DFT results

When Ir8MoCr (P4/m) is calculated with DFT-PBEsol, the net spin moment is 0.07 Bohr magnetons per atom.